DFT results

PBEsol on HSE06 geometries run on A-La2O3, Mn_La defect, charge +1, spin 3/2, about Cs symmetry, nucleus: La with 7 O at 2.35 to 2.71 Å, 4.02 Å from the atom with the most spin, mean of 2 alike (remark: hardly checked against measurements for such a metal; this charge is never the stable one; the isotropic part lacks core polarization) finished: A_iso(¹³⁹La) = 9.55 MHz, ¹³⁹La dipolar hyperfine term A_dip (A∥ = A_iso + 2A_dip) = 1.07 MHz